{"compound": "Rh3CuAl4", "space_group": "P4/mmm", "method": "BLYP", "calculated band gap [eV]": 0.0}
{"compound": "rhombohedral SnPbNa2Cl6", "space_group": "R3", "system": "-3% uniaxial strain along [0001], other dimensions held", "method": "PBEsol", "lowest ω_opt(Γ) (< 0 if imaginary) [cm^-1]": 52.12, "relative permittivity εr (electronic contribution, averaged over directions)": 3.831, "long-wavelength refractive index n∞ averaged over polarisation directions": 1.957, "birefringence (ne − no)": -0.019}
{"compound": "Nb4Se3S", "space_group": "P-6m2", "system": "at 10 GPa", "method": "HSE12s+SOC", "calculated band gap [eV]": 0.0}
{"compound": "monoclinic P4Se4Br3Cl", "space_group": "Cm", "method": "HSE06+D3(BJ)", "calculated band gap [eV]": 1.3}